Simulation summary

Formula & Space group & System & Theory & Remark & Result \\
\hline
orthorhombic zinc silicon nitride & - & Zn-site Rh (RhZn), 1 out of 8 & hybrid DFT (HSE06) & doubtful: it includes the strain energy of another functional's geometry & ΔE$_{sub}$ 3.0 eV \\
ordered Ge$_{3.5}$Si$_{1.5}$C$_{2}$ & No. 8 & neutral Ge self-interstitial (Ge$_{i}$), periodic cell with 42 atoms & DFT (PBEsol) & - & density of states within about 0.4 eV of the Fermi energy 0.179 states/eV per atom \\
Hg$_{2}$Mo$_{2}$O$_{7}$ & No. 13 & Mo-site W (WMo), 1 out of 8 & DFT (PBEsol) & doubtful: the cell isn't fully relaxed & ΔE$_{sub}$ -0.8 eV \\
Ca$_{2}$ZnO$_{3}$ & No. 36 & (100) slab, 11.2 Å thick & DFT (PBEsol) & - & surface energy 0.8 J/m² \\
AgLiMnAsTe$_{4}$ & No. 82 & - & PBEsol+DMFT & - & largest long-lived d-shell local moment in the paramagnetic state 4.606 μ_B; instantaneous d-shell moment (maximum over sites) 4.654 μ_B \\
CaMgIn & No. 62 & (001) slab, 8.7 Å thick & AM05 & - & density of states within about 0.2 eV of the Fermi energy 0.882 states/eV per atom \\
CaMg5Sn6 & C2/m & - & DFT (r2SCAN) & - & formation energy -0.2 eV/atom \\
stannous selenide & No. 87 & Sn-site Cu (CuSn), 1 out of 12 & DFT (PBEsol) & - & ΔE$_{sub}$ 1.1 eV \\